When ordered GaSe0.75S0.25 in #156 is calculated with PBE+D3(BJ), the lattice constant a is 3.738 Å and the lattice constant c is 15.75 Å.
We ran PBE on bcc In and found that its lattice constant a is 3.810 Å, its density is 6.897 g/cm³, its mean distance to the nearest neighbour is 3.299 Å and its shortest distance between two atoms is 3.299 Å. As measured, In (I4/mmm) has a density of 7.36 g/cm³ (273 K).
When InGaAl4N6 in #8 is calculated with r2SCAN, the lattice constant a is 16.64 Å, the lattice constant b is 3.180 Å and the lattice constant c is 5.145 Å.
We ran rVV10 on ordered WS1.5Se0.5 in #156 and found that its lattice constant a is 3.246 Å and its lattice constant c is 12.66 Å.